r2SCAN meta-GGA predicts that MnNi5(100) surface in Cmmm (3.5 Å slab) has a total magnetic moment per atom of 1.36 μ_B/atom. MACE-MPA-0 (machine-learned potential) gives the Sb(Sn) defect in Sc3BSn in R-3m (sublattice concentration 1/7) a substitutional energy of -0.27 eV. DFT-LDA gives the Va(Cu)^0 defect (next to 8 Al and 3 Co) in RuCoCu2Al6 in P3m1 (supercell size: 30 atoms) a DOS near EF (about ±0.4 eV) of 0.390 states/eV per atom. PBEsol+D3(BJ) predicts that the I(S) defect in NaLiH2S2 in C2 (sublattice concentration 1/8) (remark: doubtful: the result may have an error that comes from the set-up or the analysis) has a largest on-site spin moment of 0.058 μ_B. TASK predicts that the Rh(Ta) defect in M'-YTaO4 in P2/c (sublattice concentration 1/4) has a net spin magnetic moment per cell of 1.999 μ_B and a largest on-site spin moment of 1.070 μ_B. DFT (PBEsol) predicts that Sc3IrGa2Al3(10-10) surface in P-62m (17.2 Å slab) has a WF of 3.66 eV. HSE06 hybrid DFT gives a neutral P vacancy (4-fold site) in Ca2ScPt7P3 in I-4m2 (26-atom cell) a DOS near EF (about ±0.4 eV) of 0.311 states/eV per atom. DFT (PBEsol) predicts that α-Sr2CuB2O6 has a largest on-site spin moment of 0.590 μ_B. DFT (PBEsol) predicts that the Lu(Sc) defect in ScRhAu2 in P4/mmm (sublattice concentration 1/8) has a substitutional energy of 0.01 eV. PET-OMat-S (machine-learned potential) predicts that TaTiSi2(11-20) surface in R-3m (5.4 Å slab) has a surface formation energy of 1.79 J/m^2. HSE06 hybrid DFT gives the W(Te)^0 defect in a sheet of WSTe (supercell size: 48 atoms) (remark: doubtful) a VBM depth below vacuum of 5.51 eV. r²SCAN+D3(BJ)-ATM gives a neutral Te-on-S antisite (site 1 of 3) in Ga4TeS3 in P3m1 (32-atom cell, from the pure elements) an E_f of 0.91 eV. DFT (PBEsol) predicts that Sc5SbTe5 in P-1 has a DOS near EF (about ±0.4 eV) of 0.413 states/eV per atom. r2SCAN meta-GGA gives the Sb(Sn) defect (next to 1 Ge, 1 Si and 2 Sn) in SnGe2Si4 in P1 (sublattice concentration 1/4) a DOS near EF (about ±0.4 eV) of 0.193 states/eV per atom. r²SCAN+rVV10 predicts that the S(Br) defect in HPbSeBr in C2/m (sublattice concentration 1/6) has a lattice parameter along the a axis of 11.38 angstrom, a lattice parameter b of 4.237 angstrom, a cell length c of 9.368 angstrom, an average distance from the impurity site to the 3 nearest atoms of 2.834 angstrom and a relative change in mean atomic volume of -1.100 %. PET-OMat-S (machine-learned potential) predicts that AgCdGaTeSe2 in Cc has a cell volume per atom of 29.1 Å³ per atom.